Cr3Si-type Mo3Al; HSE; electronic DOS in a window of about ±0.4 eV centered on the Fermi energy: 0.367 states/eV per atom
SnPb5C4Ge2 (P1); DFT-LDA; electronic DOS in a window of about ±0.4 eV centered on the Fermi energy: 0.120 states/eV per atom; energy relative to the composition-weighted average of Pb3C2Ge and Sn3C2Ge in their Imm2 forms: 1.008 meV atom⁻¹
W8Al3C (#89); MS2; electronic DOS in a window of about ±0.4 eV centered on the Fermi energy: 0.620 states/eV per atom
TiPdZn2 (#44); HSE; electronic DOS in a window of about ±0.4 eV centered on the Fermi energy: 0.384 states/eV per atom
Ca8AgAu3 (#89); HSE (remark: doubtful); electronic DOS in a window of about ±0.4 eV centered on the Fermi energy: 0.611 states/eV per atom
VCuAs (#129); GGA-PBEsol; electronic DOS in a window of about ±0.4 eV centered on the Fermi energy: 0.576 states/eV per atom; shear modulus (VRH average): 48.59 GPa; Young's modulus (Voigt–Reuss–Hill average): 131.1 GPa; elastic modulus C11: 189.9 GPa; elastic modulus C12: 119.8 GPa; elastic modulus C13: 97.76 GPa
Ta3TiC2 (#164); GGA-PBEsol; electronic DOS in a window of about ±0.4 eV centered on the Fermi energy: 0.582 states/eV per atom; highest zone-center phonon frequency of the computed cell: 705.4 cm^-1; energy relative to the composition-weighted average of Ti2C and Ta2C in their P-3m1 forms: 1.123 meV atom⁻¹
V6Mo3MnCr2 (#65); AM05; electronic DOS in a window of about ±0.4 eV centered on the Fermi energy: 0.767 states/eV per atom
Mg3MoW2Rh6 (#65); GGA-PBEsol; electronic DOS in a window of about ±0.4 eV centered on the Fermi energy: 0.600 states/eV per atom; shear modulus (VRH average): 100.4 GPa; Young's modulus (Voigt–Reuss–Hill average): 253.5 GPa; highest zone-center phonon frequency of the computed cell: 334.3 cm^-1; energy relative to the composition-weighted average of MgWRh2 and MgMoRh2 in their P4/mmm forms: -2.552 meV atom⁻¹; Poisson's ratio (Hill): 0.262
Ag4In3SnSb4 (#6); r²SCAN (remark: doubtful: the k-mesh, or the interpolation on it, may be too coarse); electronic DOS in a window of about ±0.4 eV centered on the Fermi energy: 0.396 states/eV per atom; highest zone-center phonon frequency of the computed cell: 141.3 cm^-1
TaMoIr10 (#12); DFT-LDA; electronic DOS in a window of about ±0.4 eV centered on the Fermi energy: 0.686 states/eV per atom
SrRu2GeP (#107); HSE; electronic DOS in a window of about ±0.4 eV centered on the Fermi energy: 0.333 states/eV per atom
ordered V5In0.5Ga0.5 (#12); GGA-PBEsol; electronic DOS in a window of about ±0.4 eV centered on the Fermi energy: 0.979 states/eV per atom
HfTaNbAl9 (#42); r2SCAN+SOC; electronic DOS in a window of about ±0.4 eV centered on the Fermi energy: 0.229 states/eV per atom
Ga7NSb6 (#119); TM; electronic DOS in a window of about ±0.4 eV centered on the Fermi energy: 0.128 states/eV per atom
Sn3Ge2CPb2 (#160); GGA-PBEsol; electronic DOS in a window of about ±0.4 eV centered on the Fermi energy: 0.261 states/eV per atom; shear modulus (VRH average): 19.45 GPa; Young's modulus (Voigt–Reuss–Hill average): 50.94 GPa; elastic modulus C11: 71.40 GPa; elastic modulus C12: 32.66 GPa; elastic modulus C13: 26.70 GPa
HfV2InC (#123); vdW-DF2; electronic DOS in a window of about ±0.4 eV centered on the Fermi energy: 0.987 states/eV per atom
NbPd2 (#12); r²SCAN; electronic DOS in a window of about ±0.4 eV centered on the Fermi energy: 0.606 states/eV per atom; highest zone-center phonon frequency of the computed cell: 224.0 cm^-1
TiW2N3 (#186); WC; electronic DOS in a window of about ±0.4 eV centered on the Fermi energy: 0.532 states/eV per atom
BaSr3Ni4Si4 (#107), (100) biaxial strain, ε = +0.75%; DFT-LDA; electronic DOS in a window of about ±0.4 eV centered on the Fermi energy: 0.695 states/eV per atom
Ta4ZrNbC2N4 (#8); r²SCAN; electronic DOS in a window of about ±0.4 eV centered on the Fermi energy: 0.321 states/eV per atom; highest zone-center phonon frequency of the computed cell: 728.5 cm^-1; energy relative to the composition-weighted average of Ta2NbCN2 and Ta2ZrCN2 in their Pm forms: 2.182 meV atom⁻¹
WAlS3O (P-1); r²SCAN; electronic DOS in a window of about ±0.4 eV centered on the Fermi energy: 0.324 states/eV per atom; shear modulus (VRH average): 45.44 GPa; Young's modulus (Voigt–Reuss–Hill average): 108.8 GPa; highest zone-center phonon frequency of the computed cell: 724.3 cm^-1; Poisson's ratio (Hill): 0.198; speed of sound (longitudinal, polycrystalline): 4.911 km/s
Sc2ZrPd2Pt (#71); WC; electronic DOS in a window of about ±0.4 eV centered on the Fermi energy: 0.578 states/eV per atom
ordered GeS1.5Te0.5 (#31); r2SCAN+rVV10; electronic DOS in a window of about ±0.4 eV centered on the Fermi energy: 0.181 states/eV per atom
CaAu3Al2 (P6/mmm); MS-PBEl (remark: doubtful); electronic DOS in a window of about ±0.4 eV centered on the Fermi energy: 0.388 states/eV per atom
Ba4Co2Ag2CN (#139); HISS; electronic DOS in a window of about ±0.4 eV centered on the Fermi energy: 0.358 states/eV per atom
WCu4 (C2/m); r2SCAN+rVV10; electronic DOS in a window of about ±0.4 eV centered on the Fermi energy: 0.426 states/eV per atom
MnZnGe (#139); HSE12s; electronic DOS in a window of about ±0.4 eV centered on the Fermi energy: 0.267 states/eV per atom; spin polarization P close to the Fermi level: 4.97 %; maximum spin magnetic moment on a single atom: 4.333 μB
CoNiAl4 (#123); r²SCAN; electronic DOS in a window of about ±0.4 eV centered on the Fermi energy: 0.533 states/eV per atom; highest zone-center phonon frequency of the computed cell: 332.1 cm^-1
Ta2V2WRu (#99); rMS-RPBEl; electronic DOS in a window of about ±0.4 eV centered on the Fermi energy: 0.664 states/eV per atom; energy relative to the composition-weighted average of Ta4WRu and V4WRu in their P4/mmm forms: 18.52 meV atom⁻¹
Pd3CuAu2In6 (#148); HSE; electronic DOS in a window of about ±0.4 eV centered on the Fermi energy: 0.355 states/eV per atom; highest zone-center phonon frequency of the computed cell: 196.5 cm^-1; energy relative to the composition-weighted average of PdAuIn2 and PdCuIn2 in their P-3m1 forms: 6.081 meV atom⁻¹
LuWO4 (#13), (010) biaxial strain, ε = +0.8%; r²SCAN; electronic DOS in a window of about ±0.4 eV centered on the Fermi energy: 0.400 states/eV per atom; E_strained − E_unstrained: 1.393 meV atom⁻¹; average in-plane stress (tensile positive): 2.313 GPa